According to PET-MAD-S 1.6 (machine-learned potential), a neutral Li vacancy in LiBa₂PtO₆ (Fm3̄m) (40-site supercell, all Δμ = 0 relative to the elemental phases) has a defect formation energy of 4.91 eV. At the HSE06 level, a (110) slab of Fe₃Ge (Fm3̄m) (t_film = 6.0 Å) shows a computed bandgap of 0.00 eV. At the PBEsol+DMFT level, a (100) slab of TiMn₂Ga₃ (Cmmm) (t_film = 3.8 Å) shows a maximum PM-phase persistent d-shell moment of 2.700 μB and a largest unscreened (instantaneous) d-shell local moment of 3.107 μB. According to r2SCAN, Co substituting for Ru in NbRu2Al (Fm-3m) (1 in 16) has a ΔE_sub of 1.28 eV. According to BEEF-vdW, a (100) slab of HfTi₂C₃ (I4/mmm) (t_film = 9.4 Å) has a computed bandgap of 0.00 eV. At the HSEsol level, Cr2Se2ClI (Pmm2) shows a computed bandgap of 0.87 eV. At the PBEsol level, a neutral Te vacancy (site 1 of 2) in Sc₆GeAs₂Te₃ (P1̄) (36-site supercell, all Δμ = 0 relative to the elemental phases) shows a defect formation energy of 3.48 eV. According to r2SCAN, the (001) surface of Ti5Se4 (I4/m) (6.9 Å film) has a specific surface energy of 1.35 J m⁻². According to r2SCAN, a neutral As antisite on the Zn site in FrZnAs (P6₃/mmc) (24-site supercell, all Δμ = 0 relative to the elemental phases) has a defect formation energy of 1.16 eV. According to LDA, CoNi₂Si₃ (P4/mmm) has a N(E) within ~0.4 eV of E_F of 0.466 states/eV per atom. At the OFR2 level, a Ge-for-Si substitution in FeAl₆Si₂ (P6̄2m) (1/6 substitution) shows a N(E) within ~0.4 eV of E_F of 0.368 states/eV per atom. According to LDA, a (010) slab of RbK₂Cl₃ (Immm) (t_film = 12.7 Å) has an electron affinity (EA) of 1.67 eV.